InNbO4 (P-4m2) by PBEsol => formation enthalpy -2.20 eV per atom